Computed values

At the PBEsol+U level, Mn₂BiCl in P3m1 shows a largest atomic spin magnetic moment of 4.413 Bohr magnetons.
At the PBE level, HfV₃O₈ in P4̄m2 (remark: doubtful) shows a largest atomic spin magnetic moment of 1.112 Bohr magnetons.